[r2SCAN+rVV10] a free-standing (001) film of 6 cation layers cut from tetragonal (P42/nmc) HfO2, indexed on a 3.6 × 3.6 × 5.2 Å cell, with 1 × (3 O replaced by 2 N) on each face per 25 Å² cell (remark: not checked against measurements; the film left that phase as it relaxed, and what it became depends on the search): interlayer relaxation between cation layers 1 and 2 relative to the bulk (numbered from the surface, averaged over both faces) = -4.9 %, interlayer relaxation between cation layers 2 and 3 relative to the bulk (numbered from the surface, averaged over both faces) = 0.2 %, interlayer relaxation between cation layers 3 and 4 relative to the bulk (numbered from the surface, averaged over both faces) = 1.4 %